Calculated properties

Formula  Space group  Functional  Result
TaGe  Immm  DFT-r2SCAN  occupation n_5d per Ta atom 4.1; occupied Ta 5d band centre relative to E_F -2.33 eV; occupation n_4s per Ge atom 1.3; occupied Ge 4s band centre relative to E_F -9.44 eV; occupation n_4p per Ge atom 2.9; occupied Ge 4p band centre relative to E_F -3.76 eV
Ti5Rh4Ga  P4/mmm  DFT-r2SCAN  occupation n_3d per Ti atom 2.8; occupied Ti 3d band centre relative to E_F -2.52 eV; occupation n_4d per Rh atom 8.3; occupied Rh 4d band centre relative to E_F -3.51 eV; occupation n_4s per Ga atom 1.2; occupied Ga 4s band centre relative to E_F -7.38 eV